1. Li8I7Br (Fmmm), close pair: PET-MAD-S 1.6 (machine-learned potential) interaction energy of the pair (negative for attraction) -0.016 eV
2. Cs2TeSe4 (C2/m): DFT (PBEsol) (remark: doubtful) hole mass (harmonic mean over directions) 0.683 m_e
3. MnP-type platinum monosilicide, Pd-for-Pt substitution (PdPt), biaxial ε∥ = -2% on (001), 25% Pd: DFT (PBEsol) lattice constant a 5.473 Å, lattice constant b 3.535 Å, lattice constant c 6.031 Å, mean distance from the doped site to its 10 nearest neighbours 2.644 Å, change in volume per atom -0.053 %
4. ZnSe (zinc(II) selenide), (10-10) thin film, around 10 angstroms thick, outermost selenium swapped out for tellurium: PBE0@PBE theoretical band gap 2.65 eV